## CsGaSe2 [C2/c]
PET-OMat-S+D3(BJ) (machine-learned potential) results
modulus of rigidity (Hill average): 7.23 GPa
Young's modulus (Voigt–Reuss–Hill average): 18.62 GPa
Poisson's ratio (Hill): 0.287
longitudinal acoustic velocity (polycrystalline average): 2.338 km/s
shear sound speed (polycrystalline): 1.277 km/s
elastic Debye temperature θD: 131.2 K

## IrRu [R3̄m, No. 166]
HISS+SOC results
density of states within about 0.2 eV of the Fermi energy: 0.671 states/eV per atom
average band velocity magnitude at EF: 8.251 10⁵ m/s

## Ge₂HfO₈Ti [I4̄, No. 82], at 4 GPa
PET-OMat-S (machine-learned potential) results
volume per atom: 10 Å^3/atom

## K₂MgS₄Sn [I4̄2m, No. 121], on the lattice of K2MgGeS4
r2SCAN+D3(BJ)-ATM results
lowest zone-centre optic mode frequency (negative when imaginary): 100.0 cm-1
mean electronic dielectric constant ε∞: 4.338
n_avg (long-wavelength limit, mean over directions): 2.083
extraordinary minus ordinary refractive index: 0.136

## Na₂PSe₄Tl [I4̄2m, No. 121], at 4 GPa
HSE results
calculated lowest direct band-gap energy E_dir: 2.802 eV

## Ge₂IrMg₄Rh [P6̄m2, No. 187]
MACE-MPA-0 (machine-learned potential) results
second-order elastic constant C44: 51.58 GPa
Poisson's ratio (Hill): 0.280
longitudinal acoustic velocity (polycrystalline average): 5.014 km/s
shear sound speed (polycrystalline): 2.770 km/s
elastic Debye temperature θD: 353.3 K

## Ag₂CdO₄ [I4₁/a, No. 88]
evGW@r2SCAN results
calculated band gap: 2.1 eV

## Ni2AgCuIn2 [P3m1], -2% biaxial strain in the (11-20) plane
SevenNet-l3i5 (machine-learned potential) results
strain energy Es: 4.804 meV atom⁻¹
average in-plane stress (tensile positive): -2.555 GPa

## 2H-Ag, +2.25% shear strain between [0001] and [11-20]
GGA-PBEsol results
lowest zone-centre optic mode frequency (negative when imaginary): 67.82 cm-1

## BV [Pnma, No. 62]
optB88-vdW results
density of states within about 0.2 eV of the Fermi energy: 0.273 states/eV per atom

## Ba₃O₇Sn₂ [Cmmm, No. 65]
AK13 results
mean electronic dielectric constant ε∞: 3.883
n_avg (long-wavelength limit, mean over directions): 1.971

## Hg₈S₃SeTe₄ [P3m1, No. 156]
PET-OMat-S (machine-learned potential) results
second-order elastic constant C44: 9.94 GPa
Poisson's ratio (Hill): 0.362
longitudinal acoustic velocity (polycrystalline average): 2.729 km/s
shear sound speed (polycrystalline): 1.271 km/s
elastic Debye temperature θD: 133.7 K